{"formula": "clean α-Al2O3(0001)", "case": "surface Al atom (bonded to 3 O, and to S of the adsorbate; 0.6 Å above the adsorbate-free surface's top heavy atom) beside reacted H2S (split into SH (on Al) and H (on O)), adsorbed at an areal density of 0.73/nm²", "xc": "r²SCAN ΔSCF on r²SCAN+rVV10 geometries", "remark": "its lab check passed, but had no case like this; other products may be lower", "core-level Al 2p3/2 binding-energy shift (relative to the substrate's own line) [eV]": -0.30, "initial-state part of the Al 2p3/2 shift (relative to the substrate's own line) [eV]": -0.53, "final-state (screening) part of the Al 2p3/2 shift (relative to the substrate's own line) [eV]": 0.23}